Relaxed structures from a DFT study of interstitial H near the interface of Hf0.5Zr0.5O2/SiO2 on Si(001)

They can include metastable forms and reference structures, such as a clean host or a free molecule. Learned potentials proposed many of the starting structures, and made any amorphous part.

A periodic cell (H5Hf17O130Si122Zr16, charge -1), relaxed in r2SCAN:
290
Lattice="10.8885 0 0 0 10.8885 0 1.0861 -0.355 38.0228" pbc="T T T"
O 2.873 2.767 0.177
O 8.339 8.146 0.222
Si 4.053 3.894 0.29
Si 9.479 9.306 0.26
Si 1.611 1.767 0.433
Si 2.031 7.089 0.39
Si 4.136 9.428 0.429
Si 7.223 7 0.499
Si 7.534 1.828 0.566
Si 9.211 3.611 0.606
Si 0.266 8.19 1.545
Si 2.856 0.09 1.624
Si 8.512 0.057 1.721
Si 5.702 2.819 1.653
Si 3.056 5.501 1.732
Si 8.338 5.417 1.8
Si 5.663 8.23 1.752
Si 0.125 2.801 1.869
Si 4.303 1.417 2.982
Si 9.814 6.831 3
Si 1.558 9.566 3.004
Si 1.589 4.195 3.08
Si 4.372 6.839 3.138
Si 7.064 9.609 3.054
Si 9.81 1.329 3.204
Si 6.957 4.136 3.162
Si 5.659 0.063 4.391
Si 8.377 2.741 4.449
Si 2.959 2.775 4.384
Si 0.243 5.528 4.448
Si 2.941 8.226 4.393
Si 8.435 8.202 4.376
Si 0.288 -0.016 4.5
Si 5.678 5.501 4.54
Si 1.638 1.407 5.797
Si 7.011 1.398 5.792
Si 4.283 4.117 5.81
Si 9.763 4.127 5.782
Si 1.599 6.882 5.791
Si 7.089 6.87 5.813
Si 9.768 9.534 5.803
Si 4.315 9.578 5.771
Si 8.396 0.034 7.122
Si 0.245 2.763 7.14
Si 5.667 2.765 7.149
Si 2.944 5.51 7.143
Si 5.693 8.225 7.146
Si 2.982 0.052 7.169
Si 8.424 5.484 7.174
Si 0.238 8.196 7.174
Si 4.347 1.41 8.534
Si 9.748 1.397 8.49
Si 7.029 4.117 8.51
Si 1.596 4.151 8.496
Si 4.328 6.844 8.507
Si 9.778 6.843 8.546
Si 1.603 9.563 8.514
Si 7.062 9.581 8.509
Si 11.088 0.014 9.844
Si 2.988 2.82 9.842
Si 5.73 0.055 9.877
Si 8.377 2.743 9.867
Si 5.684 5.481 9.879
Si 11.135 5.477 9.891
Si 2.985 8.215 9.876
Si 8.401 8.213 9.886
Si 1.596 1.42 11.081
Si 9.717 4.127 11.204
Si 1.617 6.85 11.234
Si 7.029 6.853 11.239
Si 4.398 9.566 11.216
Si 7.057 1.387 11.302
Si 4.349 4.134 11.284
Si 9.735 9.57 11.283
Si 3.015 0.133 12.403
Si 11.087 2.692 12.438
Si 2.997 5.539 12.62
Si 8.389 5.511 12.596
Si 11.138 8.205 12.594
Si 8.355 -0.01 12.718
Si 5.708 2.758 12.673
Si 5.723 8.208 12.66
Si 1.551 4.071 13.721
Si 1.716 9.644 13.723
Si 9.814 1.362 13.934
Si 4.308 1.348 13.96
Si 7.062 4.153 14.024
Si 9.772 6.863 13.982
Si 4.3 6.925 14.067
Si 7.038 9.51 14.197
Si 0.589 0.205 15.142
Si 2.637 2.55 15.086
Si 10.977 5.216 15.105
Si 8.76 3.005 15.206
Si 3.308 8.782 15.201
Si 5.902 5.765 15.335
Si 5.115 10.424 15.262
Si 8.276 7.88 15.537
O 1.592 1.405 15.624
O 9.877 4.118 15.691
O 7.089 6.792 15.783
H 0.879 5.828 16.194
O 3.04 3.417 16.396
O 8.18 2.243 16.521
O 11.186 10.209 16.492
O 2.481 8.612 16.632
H 5.375 -0.04 16.667
O 5.211 5.333 16.735
O 8.902 8.115 17.043
Si 1.288 9.35 17.478
Si 2.609 3.429 17.962
O 6.483 3.469 18.038
O 10.034 5.939 18.043
Si 7.909 2.694 18.059
O 1.088 4.019 18.109
Si 5.362 4.629 18.179
O 11.259 8.251 18.214
Si 9.813 7.53 18.279
O 2.728 1.919 18.487
O 9.258 3.489 18.518
O 3.848 4.244 18.646
O 1.99 10.297 18.562
Si 10.521 4.522 18.7
O 7.621 1.397 18.942
O 5.991 5.6 19.305
Si 2.139 0.763 19.439
O 9.133 7.808 19.744
O 0.664 1.309 19.86
O 6.776 9.986 19.93
Si 7.709 0.414 20.217
O 10.749 4.772 20.265
O 9.315 0.126 20.391
O 3.069 0.466 20.702
Si 6.393 5.226 20.843
Si 10.501 1.024 21.035
O 7.836 4.575 21.126
Hf 6.005 8.824 21.33
O 5.268 4.207 21.433
Si 9.23 8.042 21.363
O 6.394 6.698 21.534
O 7.263 1.063 21.61
O 3.155 5.692 21.721
O 9.913 2.365 21.779
O 4.186 8.151 21.847
O 10.332 9.045 21.848
Zr 9.745 4.447 21.892
O 2.942 2.98 21.965
O 7.841 8.602 22.1
Si 3.84 4.288 22.173
O 9.355 6.614 22.167
O 1.618 7.803 22.171
O 11.303 0.423 22.341
Si 3.037 7.155 22.399
Hf 3.483 1.003 22.584
O 5.322 10.326 22.563
H 0.874 2.599 23.129
O 11.287 4.866 23.211
Zr 0.829 9.322 23.228
Zr 7.56 6.616 23.404
O 2.778 10.062 23.447
Hf 6.753 0.793 23.51
O 5.11 1.908 23.456
O 3.8 4.447 23.848
O 6.411 4.986 23.837
Hf 10.429 1.598 23.927
O 8.46 2.009 24.018
O 8.829 4.864 24.001
O 3.354 7.131 24.062
O 5.859 7.559 24.145
O 2.706 1.766 24.276
Hf 1.805 3.712 24.309
Zr 4.531 9.166 24.259
Zr 10.423 6.082 24.736
O 11.502 7.886 24.725
O 6.721 10.035 24.672
O 10.735 -0.197 24.775
O 8.707 7.483 24.841
Hf 4.952 5.843 25.015
Zr 7.418 3.59 25.061
O 11.084 2.878 25.349
O 4.461 -0.027 25.502
O 6.547 1.649 25.514
O 1.327 5.467 25.513
Zr 4.338 2.187 25.574
O 5.493 3.957 25.957
Hf 2.106 7.268 26.12
O 3.621 8.667 26.1
O 2.667 3.235 26.205
O 6.679 6.234 26.335
Zr 6.741 -0.225 26.613
O 3.744 6.011 26.597
O 9.769 6.015 26.649
O 8.617 9.763 26.617
Hf 8.278 7.598 26.826
Hf 10.526 10.419 26.819
O 1.553 0.743 26.907
O 7.943 3.739 26.948
O 1.251 9.096 26.987
Zr 3.076 10.412 27.088
O 9.973 1.424 27.168
Hf 0.979 2.677 27.329
O 4.444 1.224 27.507
O 6.431 8.824 27.532
Zr 6.463 4.96 27.949
O 7.202 1.122 28.141
O 1.834 6.833 28.145
O 9.921 7.915 28.117
O 10.339 3.887 28.253
Hf 8.812 2.464 28.4
O 2.133 3.827 28.583
O 4.846 3.811 28.609
Zr 3.359 5.463 28.619
O 8.003 6.17 28.61
Hf 9.94 5.84 28.792
O 5.196 6.483 28.916
O 10.602 10.323 28.934
O 2.765 9.659 29.008
Zr 11.666 8.495 29.067
Zr 5.521 1.917 29.166
O 7.25 3.447 29.442
Hf 5.774 8.39 29.415
O 0.954 1.817 29.454
O 5.341 10.479 29.627
O 3.736 1.505 30.098
O 11.016 6.916 30.225
O 9.22 1.857 30.309
Hf 2.348 2.948 30.378
O 7.385 8.266 30.424
O 2.967 5.125 30.553
Hf 3.604 10.365 30.633
Zr 10.849 0.478 30.657
O 9.512 4.66 30.823
O 4.465 8.511 31.012
O 11.768 9.36 30.993
O 5.803 2.554 31.332
Zr 7.866 3.246 31.44
O 1.935 0.866 31.74
O 1.012 3.702 31.753
Si 7.689 8.445 31.998
Si 10.535 4.519 32.05
O 7.076 4.966 32.165
Hf 11.135 7.868 32.224
O 3.446 3.356 32.263
O 9.148 7.896 32.299
O 9.851 0.122 32.396
O 2.381 7.236 32.366
O 7.423 9.987 32.396
Si 4.821 2.605 32.622
Zr 2.481 5.194 32.582
O 7.774 1.735 32.73
O 11.186 5.827 32.737
O 6.504 7.617 32.835
O 3.211 9.848 32.809
Si 8.373 0.272 33.016
O 4.276 1.119 33.034
Hf 4.062 7.963 33.034
Si 2.754 0.486 33.109
O 4.738 5.968 33.09
O 9.753 3.607 33.181
Si 6.386 5.971 33.186
O 5.448 3.331 33.953
O 11.2 8.733 34.023
O 1.945 0.786 34.446
O 8.222 0.089 34.645
O 2.421 5.248 34.561
O 7.207 5.87 34.601
Si 9.983 3.459 34.822
O 3.425 7.671 34.926
O 11.509 2.9 35.18
O 8.794 2.53 35.374
O 9.646 4.93 35.402
O 9.274 7.491 35.358
Si 1.961 1.981 35.544
O 3.487 2.579 35.457
Si 5.114 2.834 35.474
Si 10.766 8.176 35.457
Si 8.499 6.085 35.565
Si 2.457 6.517 35.553
Si 7.806 1.269 35.66
O 6.196 1.608 35.665
O 11.842 7.045 35.883
O 5.444 3.855 36.714
O 10.801 9.28 36.691
O 1.872 1.305 37.024
O 2.898 5.939 37.018
O 7.877 6.031 37.074
O 8.171 0.8 37.161
H 5.873 9.642 37.243
H 10.802 3.686 37.312
O 4.137 7.938 37.989

A periodic cell (H5Hf17O130Si122Zr16, charge +1), relaxed in r2SCAN:
290
Lattice="10.8885 0 0 0 10.8885 0 1.0861 -0.355 38.0228" pbc="T T T"
O 2.862 2.743 0.121
O 8.332 8.121 0.186
Si 4.037 3.872 0.288
Si 9.465 9.288 0.271
Si 1.601 1.747 0.416
Si 2.017 7.072 0.397
Si 4.12 9.402 0.419
Si 7.214 6.984 0.506
Si 7.52 1.816 0.578
Si 9.195 3.594 0.604
Si 0.253 8.172 1.55
Si 2.842 0.069 1.612
Si 8.494 0.038 1.723
Si 5.684 2.802 1.654
Si 3.042 5.479 1.728
Si 5.649 8.213 1.748
Si 8.327 5.4 1.8
Si 0.117 2.783 1.853
Si 4.286 1.395 2.978
Si 9.802 6.811 3.003
Si 1.548 9.551 3.003
Si 1.576 4.172 3.077
Si 4.362 6.819 3.134
Si 7.049 9.588 3.055
Si 9.802 1.311 3.197
Si 6.944 4.12 3.161
Si 5.646 0.045 4.389
Si 8.368 2.723 4.443
Si 2.947 2.754 4.382
Si 0.233 5.508 4.446
Si 2.931 8.206 4.389
Si 8.423 8.183 4.376
Si 0.277 -0.033 4.498
Si 5.667 5.484 4.539
Si 1.627 1.388 5.796
Si 7.002 1.379 5.787
Si 4.274 4.097 5.807
Si 9.753 4.108 5.78
Si 1.59 6.863 5.788
Si 7.079 6.852 5.812
Si 9.757 9.515 5.8
Si 4.304 9.558 5.769
Si 8.385 0.015 7.118
Si 0.236 2.745 7.138
Si 5.662 2.747 7.146
Si 2.934 5.489 7.139
Si 5.683 8.207 7.143
Si 2.973 0.033 7.168
Si 8.416 5.466 7.171
Si 0.229 8.178 7.17
Si 4.339 1.395 8.53
Si 9.741 1.377 8.484
Si 1.587 4.131 8.496
Si 7.026 4.097 8.51
Si 4.319 6.823 8.5
Si 9.77 6.825 8.544
Si 1.594 9.543 8.512
Si 7.052 9.563 8.508
Si 11.081 -0.002 9.842
Si 2.98 2.801 9.843
Si 5.721 0.041 9.873
Si 8.378 2.723 9.867
Si 5.674 5.462 9.872
Si 11.127 5.459 9.89
Si 2.976 8.191 9.869
Si 8.394 8.197 9.883
Si 1.589 1.4 11.086
Si 9.723 4.101 11.209
Si 1.611 6.829 11.233
Si 7.019 6.833 11.229
Si 4.385 9.55 11.202
Si 7.053 1.371 11.297
Si 4.343 4.116 11.282
Si 9.73 9.555 11.278
Si 2.998 0.101 12.404
Si 11.102 2.68 12.46
Si 2.992 5.519 12.622
Si 8.377 5.482 12.58
Si 5.714 8.201 12.639
Si 11.134 8.189 12.586
Si 8.355 -0.021 12.714
Si 5.704 2.74 12.669
Si 1.698 9.623 13.744
Si 1.575 4.049 13.765
Si 4.309 1.314 13.944
Si 9.809 1.351 13.943
Si 9.762 6.835 13.95
Si 7.052 4.137 14.025
Si 4.287 6.931 14.046
Si 7.03 9.496 14.177
Si 2.661 2.495 15.107
Si 10.971 5.21 15.096
Si 0.577 0.193 15.158
Si 8.763 3.004 15.206
Si 3.3 8.773 15.218
Si 5.891 5.779 15.296
Si 5.114 10.402 15.26
Si 8.267 7.859 15.483
O 1.592 1.379 15.661
O 9.875 4.117 15.718
O 7.087 6.774 15.802
H 0.862 5.848 16.182
O 8.2 2.249 16.548
O 3.137 3.234 16.487
O 11.19 10.229 16.543
H 5.377 -0.051 16.664
O 5.141 5.375 16.695
O 2.486 8.621 16.677
O 8.933 8.113 16.982
Si 1.296 9.369 17.505
Si 7.919 2.761 18.048
Si 2.646 3.411 18.004
O 6.527 3.592 18.008
O 10.082 5.954 18.038
O 1.122 4.003 18.086
Si 5.361 4.702 18.127
Si 9.812 7.544 18.224
O 11.242 8.303 18.282
O 9.289 3.507 18.549
O 2.029 10.326 18.598
O 3.874 4.274 18.675
Si 10.562 4.533 18.66
O 2.75 2.016 18.83
O 7.543 1.53 19.001
O 5.985 5.695 19.258
Si 2.073 0.732 19.549
O 9.021 7.768 19.663
O 11.447 1.229 19.884
O 6.671 10.129 19.992
O 10.832 4.779 20.239
Si 7.551 0.588 20.291
O 9.128 0.259 20.558
H 3.278 2.821 20.633
Si 6.474 5.292 20.748
O 2.893 0.46 20.913
O 7.924 4.656 21.03
Si 10.421 1.039 21.092
Si 9.207 8.048 21.251
Hf 6.008 8.835 21.293
O 5.408 4.253 21.41
O 6.419 6.736 21.499
O 3.175 3.016 21.582
O 3.266 5.744 21.645
O 10.39 9.015 21.591
O 7.052 1.266 21.664
Zr 9.797 4.525 21.834
O 10.074 2.446 21.905
O 4.171 8.208 21.964
Si 3.97 4.365 22.089
O 9.372 6.662 22.144
O 7.862 8.645 22.063
O 1.555 7.672 22.186
O 11.143 0.332 22.375
Si 3.021 7.153 22.402
O 5.412 10.265 22.596
Hf 3.14 0.954 22.826
Zr 0.693 9.228 23.152
O 11.324 4.84 23.257
O 2.6 9.923 23.321
Zr 7.573 6.644 23.358
Hf 6.595 0.845 23.546
O 4.884 1.895 23.562
O 1.706 2.09 23.568
O 3.752 4.383 23.73
O 6.438 4.998 23.812
Hf 10.496 1.612 23.961
O 8.467 1.961 24.037
O 8.847 4.895 23.966
O 3.331 7.086 24.075
O 5.863 7.579 24.111
Zr 4.468 9.15 24.155
Hf 1.806 3.957 24.468
O 11.48 7.854 24.729
O 10.693 -0.184 24.791
Zr 10.361 6.1 24.809
O 8.688 7.496 24.839
O 6.208 10.151 24.925
Zr 7.51 3.607 25.05
Hf 5.02 5.872 25.013
O 3.632 0.355 25.083
O 11.023 3.018 25.366
O 6.574 1.679 25.536
Zr 4.516 2.175 25.736
O 1.28 5.518 25.673
O 5.551 4.004 25.914
O 2.702 3.02 26.062
Hf 2.148 7.342 26.102
O 3.703 8.76 26.061
O 6.655 6.268 26.34
O 3.728 5.982 26.531
O 8.612 9.763 26.562
O 9.694 5.999 26.666
Zr 6.808 -0.24 26.812
Hf 10.515 10.45 26.845
O 1.452 0.774 26.947
Hf 8.256 7.601 26.858
O 1.255 9.121 26.934
O 7.956 3.746 26.955
Zr 3.01 10.467 26.979
O 9.917 1.461 27.17
Hf 0.907 2.692 27.337
O 4.713 0.862 27.366
O 6.505 8.802 27.623
Zr 6.467 4.931 27.945
O 1.943 6.929 28.137
O 9.931 7.919 28.105
O 7.255 1.149 28.235
O 10.345 3.938 28.278
Hf 8.839 2.516 28.477
O 4.88 3.664 28.478
O 2.197 3.794 28.454
Zr 3.346 5.482 28.597
O 7.965 6.201 28.614
Hf 9.897 5.869 28.857
O 5.192 6.419 28.902
O 10.591 10.336 28.934
O 2.749 9.723 28.961
Zr 11.685 8.518 29.075
Zr 5.584 1.894 29.277
O 0.895 1.873 29.427
O 7.264 3.486 29.478
Hf 5.758 8.343 29.476
O 5.397 10.477 29.712
O 3.706 1.506 29.945
O 11.05 6.922 30.196
Hf 2.336 2.962 30.328
O 9.233 1.888 30.354
O 2.938 5.085 30.486
O 7.363 8.205 30.467
Hf 3.599 10.367 30.605
Zr 10.857 0.487 30.683
O 9.51 4.702 30.812
O 4.397 8.478 30.972
O 11.757 9.366 30.988
O 5.801 2.534 31.323
Zr 7.885 3.267 31.512
O 1.948 0.878 31.678
O 1.008 3.703 31.723
Si 10.539 4.527 32.041
Si 7.687 8.416 32.038
O 3.452 3.348 32.195
O 7.042 4.973 32.162
O 2.374 7.219 32.347
O 9.151 7.859 32.293
Hf 11.141 7.874 32.26
O 9.848 0.124 32.388
O 7.438 9.968 32.392
Si 4.807 2.596 32.62
Zr 2.49 5.186 32.595
O 7.756 1.712 32.718
O 11.194 5.827 32.725
O 3.176 9.841 32.764
O 6.476 7.616 32.863
Si 8.369 0.257 33.029
O 4.263 1.096 32.964
Si 2.736 0.483 33.077
O 9.722 3.61 33.14
O 4.707 5.962 33.066
Hf 4.036 7.965 33.058
Si 6.355 5.964 33.208
O 5.43 3.322 33.935
O 11.177 8.741 34.026
O 1.915 0.791 34.394
O 2.41 5.234 34.542
O 8.22 0.077 34.645
O 7.178 5.852 34.605
Si 9.963 3.452 34.81
O 3.387 7.652 34.906
O 11.492 2.894 35.129
O 8.765 2.522 35.325
O 9.243 7.487 35.326
O 3.469 2.564 35.396
O 9.627 4.93 35.357
Si 1.942 1.971 35.526
Si 5.098 2.818 35.475
Si 10.732 8.17 35.468
O 6.178 1.588 35.623
Si 8.479 6.077 35.572
Si 2.422 6.496 35.563
Si 7.79 1.26 35.664
O 11.801 7.013 35.834
O 5.431 3.841 36.697
O 10.794 9.264 36.69
O 1.861 1.289 36.989
O 2.865 5.924 37.011
O 7.869 6.009 37.071
O 8.159 0.806 37.155
H 5.854 9.614 37.227
H 10.758 3.654 37.29
O 4.124 7.91 37.962

A periodic cell (H5Hf17O130Si122Zr16, charge +1), relaxed in r2SCAN:
290
Lattice="10.8885 0 0 0 10.8885 0 1.0861 -0.355 38.0228" pbc="T T T"
O 2.868 2.745 0.117
O 8.332 8.122 0.178
Si 4.045 3.872 0.286
Si 9.471 9.283 0.272
Si 1.61 1.746 0.41
Si 2.018 7.066 0.397
Si 4.117 9.401 0.422
Si 7.217 6.98 0.491
Si 7.524 1.813 0.576
Si 9.195 3.59 0.603
Si 2.839 0.066 1.615
Si 0.251 8.163 1.552
Si 8.492 0.031 1.721
Si 5.684 2.794 1.654
Si 3.042 5.473 1.73
Si 5.647 8.203 1.74
Si 0.117 2.775 1.848
Si 8.322 5.397 1.797
Si 4.281 1.392 2.981
Si 9.794 6.806 3.005
Si 1.542 9.547 3.005
Si 1.571 4.167 3.076
Si 4.358 6.816 3.134
Si 7.043 9.581 3.051
Si 9.798 1.308 3.195
Si 6.939 4.116 3.161
Si 5.638 0.037 4.389
Si 2.938 2.75 4.385
Si 8.36 2.718 4.444
Si 0.224 5.5 4.447
Si 2.924 8.201 4.391
Si 8.412 8.177 4.378
Si 0.267 -0.039 4.501
Si 5.658 5.478 4.542
Si 1.615 1.384 5.799
Si 6.991 1.374 5.788
Si 4.261 4.093 5.811
Si 9.742 4.102 5.784
Si 7.067 6.848 5.816
Si 1.578 6.857 5.789
Si 9.743 9.51 5.804
Si 4.293 9.554 5.772
Si 8.369 0.008 7.124
Si 0.221 2.738 7.144
Si 5.646 2.739 7.149
Si 2.917 5.482 7.146
Si 5.668 8.202 7.149
Si 2.958 0.027 7.171
Si 8.401 5.46 7.175
Si 0.214 8.169 7.173
Si 4.321 1.39 8.536
Si 9.722 1.371 8.491
Si 1.568 4.125 8.506
Si 7.007 4.092 8.512
Si 4.299 6.82 8.506
Si 1.575 9.539 8.514
Si 7.033 9.559 8.517
Si 9.753 6.817 8.55
Si 11.062 -0.01 9.848
Si 5.698 0.036 9.885
Si 8.354 2.717 9.872
Si 2.959 2.792 9.853
Si 11.102 5.449 9.903
Si 5.652 5.453 9.875
Si 2.952 8.189 9.874
Si 8.375 8.188 9.889
Si 1.565 1.392 11.098
Si 9.692 4.089 11.224
Si 1.586 6.826 11.239
Si 6.996 6.825 11.231
Si 4.352 9.549 11.214
Si 7.029 1.371 11.308
Si 4.322 4.111 11.29
Si 9.709 9.547 11.285
Si 2.966 0.096 12.429
Si 11.069 2.663 12.474
Si 2.968 5.516 12.624
Si 8.339 5.472 12.594
Si 5.685 8.189 12.635
Si 11.106 8.178 12.6
Si 8.331 -0.027 12.717
Si 5.679 2.739 12.686
Si 1.539 4.052 13.758
Si 1.668 9.606 13.768
Si 4.279 1.323 13.964
Si 9.785 1.325 13.968
Si 9.722 6.825 13.96
Si 7.014 4.14 14.058
Si 4.268 6.92 14.051
Si 6.992 9.491 14.164
Si 2.62 2.514 15.113
Si 10.938 5.202 15.103
Si 0.561 0.171 15.2
Si 8.736 2.994 15.21
Si 3.289 8.758 15.221
Si 5.089 10.4 15.262
Si 5.844 5.782 15.351
Si 8.217 7.866 15.474
O 1.558 1.387 15.636
O 9.854 4.097 15.737
O 7.049 6.78 15.843
H 0.836 5.838 16.185
O 3.025 3.264 16.504
O 8.165 2.244 16.556
O 11.248 10.25 16.623
H 5.365 -0.07 16.668
O 5.055 5.417 16.743
O 2.502 8.586 16.687
O 8.908 8.191 16.947
Si 1.341 9.334 17.553
O 6.433 3.604 17.95
Si 7.801 2.761 18.03
Si 2.513 3.372 18.029
O 9.934 5.973 17.952
O 1.007 4.037 18.109
Si 5.235 4.676 18.155
Si 9.772 7.581 18.18
O 11.245 8.247 18.254
O 9.184 3.503 18.604
Si 10.453 4.599 18.633
O 2.457 1.933 18.74
O 3.769 4.191 18.694
O 2.114 10.202 18.693
O 7.41 1.545 18.996
O 5.84 5.62 19.332
Si 2.048 0.646 19.614
O 9.008 7.833 19.621
O 6.423 10.102 19.932
O 11.393 0.814 20.069
H 9.43 2.747 20.126
Si 7.387 0.499 20.212
O 10.667 4.922 20.203
O 8.943 0.022 20.344
Si 6.29 5.261 20.844
O 2.953 0.571 20.953
Si 10.136 0.853 21.039
O 9.67 2.485 21.054
O 7.76 4.662 21.127
Si 9.18 8.12 21.205
Hf 5.887 8.832 21.318
O 5.229 4.19 21.489
O 6.266 6.733 21.546
O 7.043 1.181 21.633
O 10.365 9.085 21.599
Zr 9.677 4.594 21.823
O 3.183 5.761 21.76
O 4.042 8.265 21.966
O 7.8 8.656 21.995
O 9.33 6.704 22.069
O 2.813 3.141 22.278
Si 3.85 4.377 22.277
O 1.442 7.653 22.301
Si 2.932 7.188 22.464
O 10.457 0.539 22.579
O 5.338 10.305 22.61
Hf 3.102 1.057 22.859
O 11.239 4.697 23.164
Zr 11.483 9.255 23.242
O 2.456 10 23.315
Zr 7.567 6.713 23.353
Hf 6.583 0.866 23.532
O 4.899 1.955 23.596
O 1.452 1.78 23.78
O 6.446 5.067 23.836
O 3.825 4.594 23.934
O 8.839 4.964 23.938
O 8.492 2.091 23.954
O 3.321 7.213 24.123
O 5.855 7.657 24.112
Hf 1.813 3.799 24.243
Zr 4.389 9.218 24.16
Hf 10.393 1.473 24.435
Zr 10.439 6.027 24.802
O 8.732 7.494 24.829
O 11.462 7.834 24.778
O 6.216 10.187 24.902
O 10.692 10.461 24.912
Zr 7.517 3.672 25.029
Hf 5.029 5.951 25.033
O 3.673 0.343 25.065
O 11.021 3.181 25.428
O 6.633 1.708 25.513
O 1.429 5.495 25.462
Zr 4.574 2.226 25.744
O 2.718 2.974 25.958
O 5.597 4.04 25.967
Hf 2.163 7.321 26.093
O 3.711 8.791 26.091
O 6.732 6.266 26.348
O 8.561 9.745 26.549
O 3.788 6.061 26.589
O 9.813 6.007 26.672
Hf 8.295 7.603 26.833
Zr 6.758 10.624 26.8
O 1.404 0.763 26.91
O 9.863 1.396 26.895
O 8.029 3.754 26.931
Hf 10.474 10.284 26.946
O 1.31 9.106 26.975
Zr 3 10.494 26.963
Hf 1 2.717 27.287
O 4.74 0.878 27.354
O 6.502 8.77 27.61
Zr 6.539 4.925 27.943
O 10 8.043 28.016
O 1.901 6.855 28.134
O 7.292 1.121 28.207
O 10.404 3.893 28.256
Hf 8.894 2.45 28.38
O 2.305 3.775 28.4
O 4.946 3.668 28.498
Zr 3.408 5.491 28.591
O 8.068 6.203 28.598
Hf 9.988 5.844 28.808
O 5.265 6.399 28.932
O 2.787 9.733 28.961
O 10.625 10.374 28.986
Zr 0.867 8.517 29.092
Zr 5.641 1.887 29.268
O 0.955 1.883 29.399
O 7.36 3.455 29.424
Hf 5.808 8.335 29.475
O 5.447 10.476 29.698
O 3.762 1.508 29.937
O 11.044 6.951 30.176
O 9.29 1.872 30.291
Hf 2.391 2.968 30.302
O 7.427 8.216 30.448
O 2.924 5.097 30.465
Hf 3.65 10.371 30.598
Zr 10.919 0.521 30.705
O 9.589 4.683 30.782
O 4.435 8.476 30.96
O 0.931 9.368 31
O 5.866 2.544 31.301
Zr 7.96 3.268 31.461
O 2.015 0.885 31.671
O 1.066 3.673 31.729
Si 10.602 4.514 32.023
Si 7.739 8.421 32.022
O 7.096 4.969 32.123
O 3.526 3.368 32.155
O 2.421 7.224 32.343
O 9.197 7.861 32.297
Hf 11.185 7.878 32.261
O 9.902 0.144 32.397
O 7.493 9.974 32.374
Si 4.873 2.614 32.6
Zr 2.545 5.185 32.586
O 7.814 1.724 32.681
O 11.254 5.823 32.694
O 6.523 7.615 32.835
O 3.249 9.853 32.764
Si 8.412 0.269 33.017
O 4.324 1.118 32.957
O 4.756 5.962 33.037
Si 2.803 0.495 33.072
O 9.768 3.613 33.123
Hf 4.084 7.966 33.052
Si 6.408 5.96 33.172
O 5.472 3.342 33.926
O 11.214 8.749 34.024
O 1.966 0.798 34.38
O 2.452 5.234 34.532
O 8.242 0.09 34.629
O 7.223 5.847 34.574
Si 9.999 3.455 34.795
O 3.435 7.643 34.899
O 11.526 2.895 35.116
O 8.797 2.528 35.308
O 9.667 4.933 35.341
O 9.278 7.487 35.316
O 3.502 2.575 35.383
Si 1.977 1.976 35.514
Si 5.129 2.833 35.464
Si 10.765 8.172 35.463
O 6.207 1.601 35.608
Si 8.514 6.077 35.554
Si 2.46 6.495 35.556
Si 7.817 1.271 35.652
O 11.84 7.017 35.818
O 5.451 3.844 36.698
O 10.817 9.258 36.692
O 1.885 1.291 36.975
O 2.886 5.918 37.007
O 7.891 6.006 37.049
O 8.181 0.815 37.143
H 5.85 9.614 37.229
H 10.753 3.645 37.286
O 4.117 7.913 37.965
